First-principles data

triclinic BaMg8Zn15S24 (P1), (10-1)-oriented surface by r2SCAN -> surface energy 0.47 J m⁻²
YTaC2 (R-3m) by r2SCAN -> elongation of the crystal's equilibrium form 1.04, Wulff shape flatness 1, Wulff area fraction of the main facet family 100 %, surface energy weighted by Wulff facet area fractions 1.314 J m⁻², energy of formation of a 5 nm nanocrystal -0.471 eV atom⁻¹, Wulff crystal sphericity 0.81
cubic MgS (F-43m), (110)-oriented surface by r2SCAN+rVV10 -> CBM depth below vacuum (semi-local functional) 2.70 eV, semilocal ionization energy 6.84 eV
RbTmW2O8 (P-3m1), (0001) surface by r2SCAN -> adsorption energy of intact H2 (r²SCAN) -0.08 eV
monoclinic Mn2TaSe6 (C2/m) by r2SCAN+rVV10 -> bulk modulus B0 37 GPa
orthorhombic GeSi2Se6 (Ibam) by r2SCAN+rVV10 -> calculated density 3.92 g/cm^3, ΔE vs. competing phases 26 meV/atom, cohesive energy per atom 3.73 eV atom⁻¹
tetragonal Zr4CN (I41md) by r2SCAN -> calculated density 6.49 g/cm^3, ΔE vs. competing phases 33 meV/atom, cohesive energy per atom 6.89 eV atom⁻¹, DOS at the Fermi level 0.62 per eV per atom
orthorhombic CaLaPd2In4 (Amm2) by r2SCAN -> net magnetic moment μ 0.00 Bohr magnetons per atom